Calculated properties

| Formula | Space group | System | Theory | Remark | Result | experiment |
|---|---|---|---|---|---|---|
| SiO2 | Pna21 | neutral O interstitial, 24-atom cell | HSE06@PBE | - | computed widest band gap in the vicinity of the Fermi level 6.761 eV; computed HOMO-LUMO energy gap ΔE<sub>HL</sub> 6.761 eV | undoped SiO2 (amorphous, fused silica): band gap 9.0 eV (298 K) |
| LiH | I4/mmm | under -1% of biaxial strain in the (001) plane | r²SCAN+D3(BJ) | - | computed widest band gap in the vicinity of the Fermi level 3.388 eV; computed HOMO-LUMO energy gap ΔE<sub>HL</sub> 3.388 eV | - |
| Zn2SnSiN4 | Pc | Al substituting for Zn (site 1 of 2), 25% Al | vdW-DF-C09 | - | computed widest band gap in the vicinity of the Fermi level 1.417 eV; computed HOMO-LUMO energy gap ΔE<sub>HL</sub> 0.000 eV | - |
| InAl<sub>4</sub>P<sub>3</sub>As<sub>2</sub> | R3m | neutral antisite Al on the P sublattice (next to 3 Al and 1 In), 40-atom cell | AM05 | doubtful | computed widest band gap in the vicinity of the Fermi level 0.294 eV | - |